1. BaPdO3 [C2/m]: r2SCAN+D3(BJ)-ATM lowest optical phonon at the zone centre (negative if imaginary) 47.47 cm⁻¹, mean electronic relative permittivity 5.396, long-wavelength refractive index (mean over directions) 2.323
2. tantalum niobium silicide Ta$_2$NbSi [Ama2]: HSE06 calculated band gap 0.00 eV